Computed values

Calculations on the ligand transfer F* + TiCl4 → Cl* + TiFCl3, which hands Cl to a top Al atom (originally bonded to 2 O and 2 F) on amorphous Al2O3 with 7.2 F per nm² (1.11 nm² cell) with transition-state theory on HSE06-D3(BJ)//r2SCAN+rVV10 (remark: r2SCAN+rVV10 missed its lab check on barriers; a higher saddle may lie on the way; a lower path may exist; much of the barrier may be the way back from a partly reacted state; one patch of a glass that a learned potential made; the products lie above the transition state; the surface is metastable, as it has a lower form) yield a log10 of the reaction rate per free site (s⁻¹) from the gas at 1 Torr and 150 °C of 2.5, a log10 of the reaction rate per free site (s⁻¹) from the gas at 1 Torr and 250 °C of 2.0, a log10 of the reaction rate per free site (s⁻¹) from the gas at 1 Torr and 350 °C of 1.8, a lg(k/s⁻¹) at 150 °C, reactant already adsorbed of 5.8, a lg(k/s⁻¹) at 250 °C, reactant already adsorbed of 7.3 and a lg(k/s⁻¹) at 350 °C, reactant already adsorbed of 8.3. Calculations on an ordered monolayer of the thiol C10H5F17S (R-SH → RS* + ½ H2, R = 1H,1H,2H,2H-perfluorodecyl) on bare Au(111) with r2SCAN+rVV10 on rev-vdW-DF2 geometries (remark: this kind of calculation missed its lab check; without the metal adatoms that real thiolates bind; without the herringbone reconstruction) yield a packing density with the lowest energy per molecule among 2.29, 2.75 and 3.43 of 2.29 molecules/nm². With optB86b-vdW, we obtain for AbA BaB AbA BaB AbA-stacked 5-layer WS2 (stacking listed bottom to top, anions in uppercase) (remark: not checked against measurements) a lattice constant a (taken from the isolated layer and kept fixed) of 3.168 angstrom, an interlayer binding energy per unit area per interface of 25.41 meV/Å², an electrostatic potential difference (vacuum above minus vacuum below) of 0.0 mV and an out-of-plane polarization P_2D (positive upward) of 0.000 pC/m. Calculations on Rh on Hf's site in HfZrO4 [Pc] (polar orthorhombic phase, Hf and Zr in alternate (001) planes, charge -3) with r2SCAN (remark: such values missed their lab check) yield an initial-state O 1s ΔBE referenced to the defect-free host (1 atom, distance to defect center 2.0 Å, algebraic minimum over 2 nonequivalent sites at that distance) of -0.19 eV, an O 1s BE shift vs. defect-free bulk in the initial-state approximation (single atom 2.0 Å from the defect centre, higher-valued of 2 environments at this distance) of 0.00 eV, an initial-state O 1s ΔBE referenced to the defect-free host (1 atom, distance to defect center 2.1 Å, algebraic minimum over 2 nonequivalent sites at that distance) of -0.39 eV, an O 1s BE shift vs. defect-free bulk in the initial-state approximation (single atom 2.1 Å from the defect centre, higher-valued of 2 environments at this distance) of -0.10 eV, an initial-state chemical shift of the oxygen 1s binding energy for one atom 2.9 Å from the centre of the defect, referenced to the perfect lattice of -1.03 eV and an initial-state chemical shift of the oxygen 1s binding energy for one atom 3.0 Å from the centre of the defect, referenced to the perfect lattice of -0.51 eV. With PBEsol ΔSCF on HSE06 geometries, we obtain for a Si atom (bonded to 3 Si at 2.35 to 2.45 Å; 2.4 Å from the defect's centre; 3.3 Å into the Si from the interface) at a Si vacancy (charge -1; spin moment 1 μB; 1.8 Å into the Si from the interface) in a stack of Si4O5N2 film on the Si(001) substrate (remark: atoms' shifts narrowly missed their lab check; one small model of the interface; the mean of any spin-split line; the frozen core made Si's shifts 12% too large in test molecules) a defect-induced shift in the Si 2p binding energy of the same atom of -1.13 eV. With PBEsol + Landauer transport, we obtain for the C40 VSi2(0001)/C40 VSi2(0001) interface with 7 × 10¹⁴ F atoms/cm² (sequence from the lowest layer up, close-packed atomic rows parallel to each other) (remark: the same calculation in r2SCAN missed its lab check on sharp joins of pure metals; an idealized interface; its magnetic state is unsure; a lower structure may exist) a spin-up specific resistance of 10.1 fΩ m² and a spin-down areal resistance of 11.4 fΩ m². Calculations on the reactant complex of the gas-phase ligand exchange Mo(CH2CHCH2)Cp(CO)2 + AlCl3 → MoCpCl(CO)2 + Al(CH2CHCH2)Cl2 (calculated as a singlet) with PW6B95-D3(BJ)//ωB97X-D3(BJ) (remark: not checked against measurements) yield an enthalpy minus the summed enthalpies of the isolated reactants, all at 298 K of -100.3 kJ mol⁻¹. Calculations on the gas-phase dissociation Rh(OAc)2⁺ → Rh(OAc) + OAc⁺ (rearranged) with ωB97M-V//ωB97X-D3(BJ) (remark: not checked against measurements; a ground state's spin is unsure) yield a dissociation energy at 0 K of 2.99 eV. Calculations on the perovskite polymorph of SrTiO3 ((110) thin film, +1% in-plane biaxial strain, Cc symmetry) with DD-PBE0 on r2SCAN+rVV10 geometries (remark: not checked against measurements; its symmetry isn't settled) yield a calculated electronic band gap of 3.4 eV. Calculations on an isolated pair of neutral Zn and Hf atoms (lowest electronic state found, classical scattering by the repulsive part of the potential, Hf striking Zn at rest, by laboratory energy) with scalar-relativistic r2SCAN (remark: not checked against measurements) yield a S_n at 373 eV of 632 eV Å², a S_n at 1119 eV of 1210 eV Å², a S_n at 3730 eV of 2330 eV Å² and a S_n at 11190 eV of 3940 eV Å². Calculations on the isolated neutral Ba–Os diatomic system (lowest-energy state found, classical scattering from the repulsive branch, as a function of c.m. collision energy) with scalar-relativistic CCSD(T) (remark: not checked against measurements) yield a σ_m at 100 eV of 5.59 Å². With PBEsol, we obtain for w-Ga0.75Sc0.25N:Lu with Lu at 8.33% of cation sites (unstressed, one Ga32Sc12Lu4N48 SQS, +P to −P along the lowest unconstrained path located, 48 f.u. switched) (remark: not checked against measurements) a polarisation switching barrier of 76.6 meV per formula unit. With RPBE//rev-vdW-DF2, we obtain for ScSi (021) [No. 63] (outer planes as cut: Si/Sc/Sc/Si at depths of 0.0/1.1/1.3/2.4 Å, axes: 4.0 × 9.9 × 3.7 Å) (remark: not checked against measurements) an E_vac − E_F of 4.3 eV. Calculations on the etch step *AlF + *NH + HF(g) + H2O(g) → *AlF-F + *NH-H + H2O(g) (HF splitting its H-F bond over AlF and NH, with H2O as the proton's relay) on F/H-terminated AlN(10-10) (one F per surface Al, one H per surface N) (0.93 nm² surface cell) with transition-state theory on rev-vdW-DF2//r2SCAN+rVV10 (remark: not checked against measurements; the products lie above the transition state) yield a log10 of the rate constant in s⁻¹ for passage from the adsorbed state through the TS at 25 °C of -12.4, a log10 of the rate constant in s⁻¹ for passage from the adsorbed state through the TS at 250 °C of -2.3 and a log10 of the rate constant in s⁻¹ for passage from the adsorbed state through the TS at 600 °C of 3.0. With r2SCAN+rVV10, we obtain for the reaction Si-O + NH3 → Si-NH2 + H-O of one molecule with one Si-O bond in amorphous SiO2 (at one 1.63 Å bond picked as typical, with the attacked Si bonded to 4 O, and the leaving O to 2 Si at an angle of 126° to the bond) (remark: barely checked against measurements; a learned potential made the glass; other bonds change too; probably about 0.2 eV too low, to judge by coupled cluster on molecules; includes the molecule's move from another atom, where it may react more easily) an E_a (from the molecule's lowest state next to the bond) of 2.03 eV. With optB88-vdW on rev-vdW-DF2 geometries, we obtain for an ordered monolayer of the thiol C11H24S (R-SH → RS* + H*, R = undecyl, H* on a surface anion) on ZrO2(-111) (monoclinic, clean surface) (coverage 4.51 molecules nm⁻², 2 per surface cell) (remark: this kind of calculation missed its lab check; such changes were mostly too negative; protons moved, so the layer isn't quite the equation's product) a surface-dipole contribution to the work function change on coating (vacuum-level step, no band bending) of -0.66 eV. With RPBE//r2SCAN+rVV10, we obtain for 1-hexene adsorbed on clean Mo(110) surface (1.12 nm² supercell) (remark: not checked against measurements) a molecular adsorption energy (negative if bound) of -0.54 eV. With HSE06 on r2SCAN geometries, we obtain for an O atom (neighbours Zn at 1.99 Å (which has 4 O), Zn at 2.02 Å (4 O), Zn at 2.07 Å (4 O), In at 2.11 Å (5 O); 2.87 Å from the defect) at an O vacancy (charge +1; the missing O was bonded to 4 In; nearest metals In at 1.9 Å, In at 2.2 Å, In at 2.7 Å, In at 2.7 Å and Zn at 3.1 Å) in amorphous indium zinc oxide with an atomic In:Zn ratio of 1:1 (remark: a learned potential made the glass; it may ionize in a larger cell; this form is never the stable one in HSE06) a s-orbital spin population in the atom's PAW sphere of 0.008 electrons and a p component of the local spin magnetization in the PAW sphere of 0.057 electrons. Calculations on 2H-MoSe2 (P63/mmc) with a substitutional As_Se density of 3.2×10²⁰ cm⁻³ (1% of the Se sublattice) (layered bulk, neutral dopants in a periodic supercell, undoped r2SCAN+rVV10 lattice parameters, without SOC) with LAK on r2SCAN+rVV10 geometries (remark: not checked against measurements) yield a v_doped/v_undoped (band velocity at the Fermi surface, supercell folding corrected) of 0.95, an unfolded-band spectral weight at k_F of 81 %, a fraction of the band's weight on arsenic at the Fermi surface of 3.4 % and a fraction of the band on the replaced host atom prior to doping, at the Fermi surface of 0.3 %. With r2SCAN, we obtain for the F_O-S_O associate in beta-Ga2O3 (charge state +1, at the O site coordinated by 3 Ga at 1.84–1.94 Å) a Bader atomic charge at a single Ga site (distance to defect centre: 3.3 Å) of 2.01 e, a Bader atomic charge at a single O site (distance to defect centre: 3.3 Å) of -1.31 e, a ⟨q_Bader⟩ over 2 O atoms at 3.5 Å from the defect centre of -1.30 e, a ⟨q_Bader⟩ over 2 O atoms at 3.6 Å from the defect centre of -1.29 e, a Bader atomic charge at a single Ga site (distance to defect centre: 3.6 Å) of 1.91 e and a Bader atomic charge at a single O site (distance to defect centre: 4.1 Å) of -1.29 e. Calculations on Ru [P63/mmc] (in tension along [0001], other stresses relaxed) with r2SCAN yield a transverse strain perpendicular to the loading direction and to [2-1-10] at 1% tensile strain of -0.2 %, a transverse strain perpendicular to the loading direction and to [2-1-10] at 2.5% tensile strain of -0.5 % and a transverse strain perpendicular to the loading direction and to [2-1-10] at 5% tensile strain of -1.0 %. Calculations on gaseous TaCl2Br2 (name: dibromodichlorotantalum) with ωB97X-D3(BJ) yield a r(Ta-Cl) (center to ligand) of 2.272 angstrom, a r(Ta-Br) (center to ligand) of 2.416 angstrom, a Br–Ta–Br angle of 104 °, a smallest ∠(Br–Ta–Cl) of 104 °, a largest ∠Br–Ta–Cl of 120 ° and a Cl–Ta–Cl angle of 104 °. With r2SCAN-D4//ωB97X-D3(BJ), we obtain for the gas-phase dissociation In(acac)3 → In(acac)2 + acac (acac: acetylacetonato) (remark: not checked against measurements) a dissociation energy at 0 K of 3.77 eV. Calculations on SiH2OH_ads → SiHOH_ads + H_ads on silicon-terminated tetragonal WSi2(112) with rev-vdW-DF2 (remark: not checked against measurements) yield a reaction energy with each species adsorbed separately of -0.28 eV. Calculations on the isolated neutral C–Pt diatomic system (lowest-energy state found, separate α and β spatial orbitals) with scalar-relativistic r2SCAN yield a total spin squared ⟨S²⟩ at an interatomic distance of 0.5 Å of 2.02, a total spin squared ⟨S²⟩ at an interatomic distance of 0.6 Å of 2.00, a total spin squared ⟨S²⟩ at an interatomic distance of 0.7 Å of 0.00, a total spin squared ⟨S²⟩ at an interatomic distance of 0.8 Å of 0.00, a total spin squared ⟨S²⟩ at an interatomic distance of 0.9 Å of 0.00 and a total spin squared ⟨S²⟩ at an interatomic distance of 1 Å of 0.00. Calculations on Os_Hf in monoclinic HfO2 (M_tot = 1 μ_B at q = -3, M_tot = 0 μ_B at q = -4, metastable state at q = -3) with r2SCAN (remark: one charge is never the lowest (negative U); such barriers missed their lab check, and real ones can be far lower) yield a classical activation energy for electron capture at charge -3, from the CC diagram of 0.02 eV and a Marcus-theory energy barrier to electron capture, initial charge -3 of 0.02 eV. With ωB97M-V//r2SCAN+rVV10, we obtain for the reaction N-H* + BCl3 → N-BCl2* + HCl on a-Si3N4 surface bearing 4.3 NH2 groups and 4.3 NH groups per nm² (1.16 nm² supercell) (remark: not checked against measurements; its edge-sharing tetrahedra may be unusually reactive; one patch of a glass that a learned potential made; the adsorbed by-product has given its proton to another atom; the slab has a lower form) an energy change of reaction from isolated reactants to adsorbed products of -1.45 eV and a by-product desorption energy of 0.77 eV. With B3LYP-D4/C-PCM with no outer waters, we obtain for [FeF(OH)(H2O)4]⁺ in aqueous solution (octahedral, spin multiplicity 6) an O–H bond length for the most positively charged H of 0.972 angstrom, a zero point energy E_ZP of 295.5 kJ mol⁻¹ and a CN of Fe of 6. Calculations on v_Mg in MgO (charge +2, spin 2, about D4h symmetry, nucleus: O with 6 Mg at 2.06 to 2.14 Å, 2.95 Å from the atom with the most spin, mean of 8 alike) with DD-PBE0 on HSE06 geometries (remark: HSE06, which gave the structure, may spread the hole too far) yield a ¹⁷O isotropic hyperfine coupling constant of -0.48 MHz, a ¹⁷O anisotropic HFCC A_aniso (A∥ = A_iso + 2A_aniso) of -1.07 MHz, a ¹⁷O quadrupolar coupling constant C_Q of -0.63 MHz and a ∫(ρ↑ − ρ↓) dV over the atom's Voronoi cell of 0.022 electrons. With HSE06 on r2SCAN geometries, we obtain for an In atom (bonded to 6 O; 2.94 Å from the defect) at interstitial H (charge -1; as H on metal; nearest metals Ga at 1.8 Å, In at 2.0 Å, Ga at 2.9 Å, In at 2.9 Å and In at 3.0 Å) in amorphous InGaZnO4 (remark: such values missed their lab check, which had only other elements; a learned potential made the glass; usually not the lowest form at this charge; the sign means little, as η is near 1) a ¹¹⁵In nuclear quadrupole coupling constant (C_Q) of -142 MHz. With optB88-vdW//rev-vdW-DF2, we obtain for ZrAl3 (101) [No. 139] (outer planes as cut: Al/Al/Al/Zr at depths of 0.0/0.5/1.0/1.5 Å, axes: 4.0 × 4.0 × 17.3 Å) (remark: not checked against measurements) an E_vac − E_F of 4.7 eV. In the lab, ZrAl3 (phase not stated) shows a work function of 3.31 eV (1400 K, approximate). Calculations on gaseous Mg(NH2)(NEtMe) (name: amido(ethylmethylamido)magnesium) with ωB97X-D3(BJ) yield a zero point energy (ZPE) of 3.644 eV.